Q: What does r²SCAN+rVV10 give for Bi4SeTe5 (space group R-3m) (-1.6% [1-100] uniaxial strain)?
A: The average lateral strain is 0.544 %.

Task: estimate the WC result for CdIn5 (space group P4/mmm).
Answer: computed Eg 0.0 eV

Task: estimate the PBEsol result for BaSr2CaSe4 (space group Cmmm) ((010) in-plane biaxial strain of -1.5%).
Answer: low-frequency dielectric constant 12

Q: What does TASK give for YIn2AlN4 (space group Cmmm) (remark: doubtful)?
A: The hole conductivity effective mass (directional harmonic mean) is 0.455 m_e.

Task: estimate the PET-OMAD-S (machine-learned potential) result for La3Ag2Al (space group P-3m1).
Answer: V/N 27 Å^3/atom

Q: What does MACE-MPA-0 (machine-learned potential) give for GaAl3AsP2Sb (space group Amm2)?
A: The bulk modulus B0 is 76 GPa.

Task: estimate the HSE06 result for Cd2Hg3STe4 (space group R3m).
Answer: computed Eg 0.2 eV

Q: What does optPBE-vdW give for PbGe2Si5 (space group R3m)?
A: The N(E) within ~0.2 eV of EF is 0.104 states/eV per atom.

Q: What does TM give for Ti2CuAl3 (space group R-3m)?
A: The magnetic moment per atom is 0.1 μB/atom.

Q: What does PET-MAD-S 1.6 (machine-learned potential) give for WSi5C6 (space group P3m1)?
A: The C44 is 121.4 GPa, the Poisson's ratio (Hill) is 0.221, the speed of sound (longitudinal, polycrystalline) is 9.000 km s⁻¹, the polycrystalline transverse sound velocity is 5.386 km s⁻¹ and the Debye temperature from elastic constants is 805.0 K.

Task: estimate the HSE06 result for Cd4HgS5 (space group I-4).
Answer: computed minimum direct band gap 1.736 eV

Q: What does PBEsol give for La6Sb3Se2S (space group C2/m) (-3% [010] uniaxial strain)?
A: The lowest ω_opt(Γ) (< 0 if imaginary) is 59.04 cm^-1.

Task: estimate the HSE06 result for Pt5Mg (space group P4/mmm).
Answer: lowest ω_opt(Γ) (< 0 if imaginary) 48.79 cm^-1

Q: What does HSE06 give for Zn3SnS4 (space group P4/mmm)?
A: The lowest ω_opt(Γ) (< 0 if imaginary) is -121.3 cm^-1.

Task: estimate the HISS result for Ta4Mo (space group R-3m) (+2.25% uniaxial deformation along [11-20], cell otherwise fixed).
Answer: N(E) within ~0.2 eV of EF 0.800 states/eV per atom, E(ε) − E(0) 8.858 meV per atom and longitudinal stress in uniaxial tension (+) or compression (−) 7.282 GPa

Q: What does HSE12s give for Sc6AlN7 (space group Immm)?
A: The lowest ω_opt(Γ) (< 0 if imaginary) is -85.39 cm^-1.

Q: What does PBEsol give for InGa5As6 (space group P3m1)?
A: The lowest ω_opt(Γ) (< 0 if imaginary) is 33.75 cm^-1.

Q: What does PET-MAD-S 1.6+D3(BJ) (machine-learned potential) give for K2InBiI6 (space group R-3)?
A: The bulk modulus B0 is 14 GPa.

Task: estimate the HSE06 result for LiThNSe (space group R-3m) (+4.5% shear strain between [11-20] and [1-100]).
Answer: lowest ω_opt(Γ) (< 0 if imaginary) 83.95 cm^-1

Q: What does HSE06 give for RbMgTlF4 (space group I4mm) (ε_biax = +2.4% in the (001) plane, all other strains zero)?
A: The computed minimum direct band gap is 5.537 eV.

Q: What does r²SCAN give for CaAg2S2 (space group I4/mmm)?
A: The computed Eg is 1.0 eV.

Q: What does r²SCAN give for LaCoPoO6 (space group P312) ((0001) in-plane biaxial strain of +4.5%)?
A: The E(ε) − E(0) is 42.89 meV per atom and the mean in-plane stress (negative in compression) is 10.90 GPa.

Q: What does PET-OMat-S (machine-learned potential) give for SrCaNBr (space group P-3m1)?
A: The bulk modulus B0 is 48 GPa.

Task: estimate the Stillinger-Weber (force field) result for Hg5SSeTe3 (space group R3m) (remark: without LO-TO splitting).
Answer: highest phonon wavenumber at q = 0 (without LO–TO splitting) 319 cm^-1

Q: What does r²SCAN give for InAlGa2P3As (space group Pm)?
A: The lattice parameter along the a axis is 6.888 Å, the unit-cell edge length b is 3.972 Å, the unit cell dimension c is 6.900 Å, the density ρ is 4.190 g/cm³, the mean nearest-neighbor separation is 2.394 Å and the ∠(a, c) of the conventional cell is 109.5 deg.

Q: What does r²SCAN give for SrSWO6 (space group P3)?
A: The formation energy from the elements is -2.2 eV/atom.

Q: What does HSE06 give for calcium metatantalate (space group C2/m)?
A: The computed Eg is 5.7 eV.
Experimentally, CaTa2O6 (phase not stated) has a band gap of 4.0 eV.

Q: What does r²SCAN give for Sr2Sc3InO8 (space group Cm) ((100) in-plane biaxial strain of +1.5%)?
A: The E(ε) − E(0) is 4.805 meV per atom and the mean in-plane stress (negative in compression) is 3.932 GPa.

Q: What does HSE12 give for RuCuP (space group F-43m) (on the lattice of RuPdP)?
A: The N(E) within ~0.2 eV of EF is 0.387 states/eV per atom and the avg. Fermi velocity vF is 7.913 10⁵ m/s.

Task: estimate the PET-OMat-S (machine-learned potential) result for LiCa2AgBr6 (space group R3) (+1.5% [1-100] uniaxial strain).
Answer: E(ε) − E(0) 0.408 meV per atom and longitudinal stress in uniaxial tension (+) or compression (−) 0.303 GPa

Q: What does LDA give for Mg4HgSTe4 (space group R3m)?
A: The V/N is 31 Å^3/atom.

Q: What does r²SCAN+rVV10 give for TiMoSe4 (space group P-6m2)?
A: The lowest ω_opt(Γ) (< 0 if imaginary) is 22.85 cm^-1.